Simulation summary

* NiSi (nickel monosilicide) (space group Pnma, no. 62), one Br atom captured by the Si monovacancy: r2SCAN+rVV10 on rescaled r2SCAN geometries (remark: not checked against measurements; the small cell strains the interstitial, raising its energy) log₁₀ c_v for 50% Br trapping at 100 °C (c_v in vacancies per host atom) -55.9, log₁₀ c_v for 50% Br trapping at 400 °C (c_v in vacancies per host atom) -31.1, log₁₀ c_v for 50% Br trapping at 800 °C (c_v in vacancies per host atom) -19.5